Computed values

crystal	symmetry	system	functional	remark	result
InAl7N8	Cm	Ni on Al's site, an ordered alloy, on the 2a site with 4 N neighbours at a mean 1.91 Å	r2SCAN with HSE06 band edges	this method missed its lab check on levels	no-phonon line energy for hole trapping by the defect in charge state -1 2.32 eV; Franck-Condon shift d_FC for capture of a hole by a center of charge -1 0.51 eV; mean energy of the phonons coupled to hole capture by a centre of charge -1 75 meV; lower limit of the Huang-Rhys parameter for hole capture at q = -1 6.7; classical activation energy for non-radiative capture of a hole by the defect with charge -1 1.63 eV; photoluminescence linewidth at 300 K for recombination of a valence-band hole with the defect in charge state -1 0.49 eV
HfZrO4	#4	Al_i defect, atomically ordered alloy	DD-RSH-CAM	a lower state may be missing; this method missed its lab check on levels	no-phonon line energy for hole trapping by the defect in charge state +2 5.21 eV; Franck-Condon shift d_FC for capture of a hole by a center of charge +2 0.99 eV; emission peak energy for radiative hole capture in charge state +2 4.21 eV; photoluminescence linewidth at 300 K for recombination of a valence-band hole with the defect in charge state +2 0.65 eV
wurtzite BeO	P63mc	Si on O's site	HSE06	-	no-phonon line energy for hole trapping by the defect in charge state 0 4.84 eV; Franck-Condon shift d_FC for capture of a hole by a center of charge 0 1.13 eV; mean energy of the phonons coupled to hole capture by a centre of charge 0 105 meV; lower limit of the Huang-Rhys parameter for hole capture at q = 0 10.8; classical activation energy for non-radiative capture of a hole by the defect with charge 0 3.07 eV; emission peak energy for radiative hole capture in charge state 0 3.72 eV
GeAsSe	#52	O_i defect	r2SCAN+rVV10 with HSE06 band edges	a lower state may be missing	no-phonon line energy for hole trapping by the defect in charge state -2 1.62 eV; Franck-Condon shift d_FC for capture of a hole by a center of charge -2 0.77 eV; photoluminescence linewidth at 300 K for recombination of a valence-band hole with the defect in charge state -2 0.47 eV
cuprite (Cu2O)	-	F_i defect	HSE06	a lower state may be missing; this method missed its lab check on levels	no-phonon line energy for electron trapping by the defect in charge state 0 1.22 eV; reorganisation energy λ for electron capture by a centre of charge 0 0.25 eV; average phonon energy for electron capture in charge state 0 57 meV; classical barrier height E_b for radiationless electron capture at defect charge 0 0.94 eV; peak emission energy E_em for electron capture at charge 0 (if radiative) 0.97 eV; photoluminescence linewidth at 300 K for recombination of a conduction-band electron with the defect in charge state 0 0.31 eV
monoclinic ZrO2	#14	Pt_Zr defect	r2SCAN with HSE06 band edges	-	no-phonon line energy for electron trapping by the defect in charge state -1 2.72 eV; reorganisation energy λ for electron capture by a centre of charge -1 2.49 eV; average phonon energy for electron capture in charge state -1 29 meV; classical barrier height E_b for radiationless electron capture at defect charge -1 0.01 eV
alpha-Al2O3	#167	Rh_Al defect	DD-RSH-CAM	-	no-phonon line energy for hole trapping by the defect in charge state -1 6.33 eV; Franck-Condon shift d_FC for capture of a hole by a center of charge -1 1.64 eV; mean energy of the phonons coupled to hole capture by a centre of charge -1 81 meV; lower limit of the Huang-Rhys parameter for hole capture at q = -1 20.3; classical activation energy for non-radiative capture of a hole by the defect with charge -1 3.36 eV; emission peak energy for radiative hole capture in charge state -1 4.70 eV
molybdenite (MoS2)	#194	Li_Mo defect	HSE06	a lower state may be missing	no-phonon line energy for hole trapping by the defect in charge state -2 0.89 eV; Franck-Condon shift d_FC for capture of a hole by a center of charge -2 0.04 eV; emission peak energy for radiative hole capture in charge state -2 0.84 eV; photoluminescence linewidth at 300 K for recombination of a valence-band hole with the defect in charge state -2 0.11 eV